First-principles data

Calculations on Sr$_{6}$YAl(BO$_{3}$)$_{6}$ (R$\bar{3}$, rhombohedral) with harmonic phonons in HSE06 (as a correction to r2SCAN's) yield an average vibrational frequency calculated with the HSE06 hybrid functional of 484 cm^-1, a zero-point vibrational energy calculated with HSE06 of 90.1 meV per atom, a lowest phonon frequency at cell-doubling wavevectors (HSE06, negative if imaginary) of 67 cm^-1, a highest HSE06 phonon frequency of 1394 cm^-1, a one-dimensional root-mean-square displacement of strontium at 0 K (HSE06) of 0.041 Å and a HSE06 mean force constant of Sr of 112.2 N/m. With harmonic phonons in HSE06 (as a correction to r2SCAN's), we obtain for chalcopyrite copper gallium telluride an average vibrational frequency calculated with the HSE06 hybrid functional of 130 cm^-1, a zero-point vibrational energy calculated with HSE06 of 24.2 meV per atom, a lowest phonon frequency at cell-doubling wavevectors (HSE06, negative if imaginary) of 44 cm^-1, a highest HSE06 phonon frequency of 221 cm^-1, a one-dimensional root-mean-square displacement of tellurium at 0 K (HSE06) of 0.0386 Å and a HSE06 mean force constant of Te of 128 N/m. Calculations on Ag$_{3}$TaS$_{4}$ (P$\bar{4}$3m, cubic) with harmonic phonons in HSE06 (as a correction to r2SCAN's) yield an average vibrational frequency calculated with the HSE06 hybrid functional of 178 cm^-1, a zero-point vibrational energy calculated with HSE06 of 33.2 meV per atom, a lowest phonon frequency at cell-doubling wavevectors (HSE06, negative if imaginary) of 22 cm^-1, a highest HSE06 phonon frequency of 413 cm^-1 and a HSE06 mean force constant of Ag of 52.7 N/m. Calculations on rock-salt barium oxide (Fm$\bar{3}$m, cubic) with harmonic phonons in HSE06 (as a correction to r2SCAN's) yield an average vibrational frequency calculated with the HSE06 hybrid functional of 158 cm^-1, a zero-point vibrational energy calculated with HSE06 of 29.4 meV per atom, a minimum HSE06 phonon frequency at q-points that double the primitive cell (imaginary shown as negative) of 57.8 cm^-1 and a highest HSE06 phonon frequency of 404 cm^-1. Calculations on Zn$_{2}$SiO$_{4}$ (zinc silicate) (R$\bar{3}$, rhombohedral) with harmonic phonons in HSE06 (as a correction to r2SCAN's) yield an average vibrational frequency calculated with the HSE06 hybrid functional of 427 cm^-1, a zero-point vibrational energy calculated with HSE06 of 79.4 meV per atom, a lowest phonon frequency at cell-doubling wavevectors (HSE06, negative if imaginary) of 46 cm^-1, a highest HSE06 phonon frequency of 1007 cm^-1, a one-dimensional root-mean-square displacement of oxygen at 0 K (HSE06) of 0.0568 Å and a HSE06 mean force constant of O of 309 N/m. Calculations on MgHfO$_{3}$ (magnesium hafnate) (R3c, rhombohedral) with harmonic phonons in HSE06 (as a correction to r2SCAN's) yield an average vibrational frequency calculated with the HSE06 hybrid functional of 367 cm^-1, a zero-point vibrational energy calculated with HSE06 of 68.3 meV per atom, a lowest phonon frequency at cell-doubling wavevectors (HSE06, negative if imaginary) of 97 cm^-1, a highest HSE06 phonon frequency of 767 cm^-1, a one-dimensional root-mean-square displacement of oxygen at 0 K (HSE06) of 0.0525 Å and a HSE06 mean force constant of O of 214 N/m. Calculations on SrGe(BO$_{3}$)$_{2}$ (R$\bar{3}$, rhombohedral) with harmonic phonons in HSE06 (as a correction to r2SCAN's) yield an average vibrational frequency calculated with the HSE06 hybrid functional of 544 cm^-1, a zero-point vibrational energy calculated with HSE06 of 101.2 meV per atom, a lowest phonon frequency at cell-doubling wavevectors (HSE06, negative if imaginary) of 80 cm^-1 and a HSE06 phonon cutoff frequency ω$_{max}$ of 1421 cm^-1. With harmonic phonons in HSE06 (as a correction to r2SCAN's), we obtain for CaAg$_{2}$S$_{2}$ (P$\bar{3}$m1, trigonal) an average vibrational frequency calculated with the HSE06 hybrid functional of 145 cm^-1, a zero-point vibrational energy calculated with HSE06 of 27.0 meV per atom, a lowest phonon frequency at cell-doubling wavevectors (HSE06, negative if imaginary) of 43 cm^-1, a highest HSE06 phonon frequency of 299 cm^-1 and a HSE06 mean force constant of Ag of 39.6 N/m. Calculations on orthorhombic CrVO4 (Cmcm) with harmonic phonons in HSE06 (as a correction to r2SCAN's, with PBEsol+U's Born charges) yield an average vibrational frequency calculated with the HSE06 hybrid functional of 440 cm^-1, a zero-point vibrational energy calculated with HSE06 of 81.8 meV per atom, a lowest phonon frequency at cell-doubling wavevectors (HSE06, negative if imaginary) of 99 cm^-1, a highest HSE06 phonon frequency of 1051 cm^-1, a one-dimensional root-mean-square displacement of vanadium at 0 K (HSE06) of 0.0357 Å and a HSE06 mean force constant of V of 815 N/m. Calculations on Na4FeO4 (P-1) with harmonic phonons in HSE06 (with PBEsol+U's Born charges) yield an average vibrational frequency calculated with the HSE06 hybrid functional of 288 cm^-1, a zero-point vibrational energy calculated with HSE06 of 53.6 meV per atom, a lowest phonon frequency at cell-doubling wavevectors (HSE06, negative if imaginary) of 52 cm^-1, a highest HSE06 phonon frequency of 740 cm^-1 and a HSE06 mean force constant of Fe of 488.2 N/m. With harmonic phonons in HSE06 (as a correction to r2SCAN's), we obtain for TiSn$_{3}$O$_{8}$ (Immm, orthorhombic) an average vibrational frequency calculated with the HSE06 hybrid functional of 388 cm^-1, a zero-point vibrational energy calculated with HSE06 of 72.2 meV per atom, a lowest phonon frequency at cell-doubling wavevectors (HSE06, negative if imaginary) of 85 cm^-1, a highest HSE06 phonon frequency of 796 cm^-1, a one-dimensional root-mean-square displacement of titanium at 0 K (HSE06) of 0.0391 Å and a HSE06 mean force constant of Ti of 287 N/m. With harmonic phonons in HSE06 (as a correction to r2SCAN's), we obtain for Ag$_{2}$CdGeS$_{4}$ (Pmn2$_{1}$, orthorhombic) an average vibrational frequency calculated with the HSE06 hybrid functional of 182 cm^-1, a zero-point vibrational energy calculated with HSE06 of 33.8 meV per atom, a lowest phonon frequency at cell-doubling wavevectors (HSE06, negative if imaginary) of 29 cm^-1, a highest HSE06 phonon frequency of 413 cm^-1, a one-dimensional root-mean-square displacement of germanium at 0 K (HSE06) of 0.0416 Å and a HSE06 mean force constant of Ge of 259 N/m. Calculations on Gd$_{5}$Y$_{3}$O$_{12}$ (I2$_{1}$2$_{1}$2$_{1}$, orthorhombic) with harmonic phonons in HSE06 (as a correction to r2SCAN's, with PBEsol's Born charges) yield an average vibrational frequency calculated with the HSE06 hybrid functional of 300 cm^-1, a zero-point vibrational energy calculated with HSE06 of 55.9 meV per atom, a lowest phonon frequency at cell-doubling wavevectors (HSE06, negative if imaginary) of 57 cm^-1, a highest HSE06 phonon frequency of 595 cm^-1, a one-dimensional root-mean-square displacement of oxygen at 0 K (HSE06) of 0.055 Å and a HSE06 mean force constant of O of 155 N/m. Calculations on antifluorite rubidium monoxide with harmonic phonons in HSE06 (as a correction to r2SCAN's) yield an average vibrational frequency calculated with the HSE06 hybrid functional of 119 cm^-1, a zero-point vibrational energy calculated with HSE06 of 22.2 meV per atom, a minimum HSE06 phonon frequency at q-points that double the primitive cell (imaginary shown as negative) of 14.4 cm^-1 and a highest HSE06 phonon frequency of 295 cm^-1. Calculations on orthorhombic zinc silicon nitride with harmonic phonons in HSE06 (as a correction to r2SCAN's) yield an average vibrational frequency calculated with the HSE06 hybrid functional of 504.6 cm^-1, a zero-point vibrational energy calculated with HSE06 of 93.8 meV per atom, a lowest phonon frequency at cell-doubling wavevectors (HSE06, negative if imaginary) of 119 cm^-1 and a HSE06 phonon cutoff frequency ω$_{max}$ of 1030 cm^-1. With harmonic phonons in HSE06 (as a correction to r2SCAN's), we obtain for Li$_{2}$SiS$_{3}$ (Cmc2$_{1}$, orthorhombic) an average vibrational frequency calculated with the HSE06 hybrid functional of 291 cm^-1, a zero-point vibrational energy calculated with HSE06 of 54.1 meV per atom, a lowest phonon frequency at cell-doubling wavevectors (HSE06, negative if imaginary) of 62 cm^-1, a highest HSE06 phonon frequency of 642 cm^-1, a one-dimensional root-mean-square displacement of lithium at 0 K (HSE06) of 0.0962 Å and a HSE06 mean force constant of Li of 42.7 N/m.